Calculated properties

formula; symmetry; system; method; remark; result; measured
Ca2Ta2O7; Fd-3m; Sr substituting for Ca, 1 in 8; DD-RSH-CAM; -; "calculated widest gap in the density of states around EF 4.699 eV; calculated E_LUMO − E_HOMO 4.699 eV"; -
LiLuNiSn; F-43m; Y substituting for Lu, 1 in 8; HISS; -; "calculated widest gap in the density of states around EF 0.485 eV; calculated E_LUMO − E_HOMO 0.485 eV"; -
AlGa2Te3; No. 12; neutral Xe interstitial, calculated in a cell of 36 atoms; optB86b-vdW; -; "calculated widest gap in the density of states around EF 0.567 eV; calculated E_LUMO − E_HOMO 0.567 eV"; -
Rb2AuCl; R-3m; Br substituting for Cl, 1 in 7; EV93; -; "calculated widest gap in the density of states around EF 3.027 eV; calculated E_LUMO − E_HOMO 3.027 eV"; -
KLiSO4; P63; neutral Li vacancy, 42-atom cell; r2SCAN meta-GGA; -; "calculated widest gap in the density of states around EF 6.129 eV; calculated E_LUMO − E_HOMO 0.000 eV"; -
Mo2S5TeW; -; neutral vacant S site (site 2 of 5) in a sheet, calculated in a cell of 27 atoms; HSE06 hybrid DFT; -; "calculated widest gap in the density of states around EF 1.430 eV; calculated E_LUMO − E_HOMO 1.430 eV"; -
AuI; No. 70; Ni on the Au site, 1 of 16 replaced; rVV10; doubtful; calculated widest gap in the density of states around EF 0.761 eV; -
ZnTe; F-43m; Be substituting for Zn, 1 in 16; DD-RSH-CAM; -; "calculated widest gap in the density of states around EF 2.665 eV; calculated E_LUMO − E_HOMO 2.665 eV"; undoped ZnTe (zinc blende, F-43m): band gap 2.25 eV
Al7As5Sb2; I-4m2; P substituting for Sb, 1 in 4; r2SCAN0; -; "calculated widest gap in the density of states around EF 2.412 eV; calculated E_LUMO − E_HOMO 2.412 eV"; -
ordered W0.5Mo0.5S1.25Te0.75; No. 6; -; r2SCAN+D3(BJ)-ATM; -; "calculated widest gap in the density of states around EF 0.623 eV; calculated E_LUMO − E_HOMO 0.623 eV"; -
MgCd6Se6Te; R3m; neutral Mg-on-Cd antisite (site 5 of 6), 42-atom cell; HSE06 hybrid DFT; -; "calculated widest gap in the density of states around EF 1.457 eV; calculated E_LUMO − E_HOMO 1.457 eV"; -
half-Heusler GePtTi; -; Cr on the Ge site, 1 of 8 replaced; DD-r2SCANH; -; "calculated widest gap in the density of states around EF 0.322 eV; calculated E_LUMO − E_HOMO 0.322 eV; cell spin magnetic moment 2 Bohr magnetons; maximum site-projected spin moment 3.288 Bohr magnetons"; -
gamma-CuMoO4; -; N on the O site (site 6 of 12), 1 of 24 replaced; HSE06 hybrid DFT; doubtful; calculated widest gap in the density of states around EF 1.007 eV; -
ordered Ge0.6Si0.4; No. 15; neutral Ge-on-Si antisite defect (next to 4 Ge), calculated in a cell of 50 atoms; HSE06 hybrid DFT; -; "calculated widest gap in the density of states around EF 0.970 eV; calculated E_LUMO − E_HOMO 0.970 eV"; Ge0.6Si0.4 (alloy, amorphous): optical gap 1.53 eV (film, hydrogenated (about 10 at.% H), E04 gap (absorption 10^4 cm-1), photothermal deflection spectroscopy)
MgPb2Se3; No. 164; Bi on the Se site (next to 6 Pb), 1 of 12 replaced; LAK; -; "calculated widest gap in the density of states around EF 0.789 eV; calculated E_LUMO − E_HOMO 0.000 eV"; -
scheelite O4SrW; -; Te on the W site, 1 of 10 replaced; HSE06 hybrid DFT; -; "calculated widest gap in the density of states around EF 5.370 eV; calculated E_LUMO − E_HOMO 5.370 eV"; -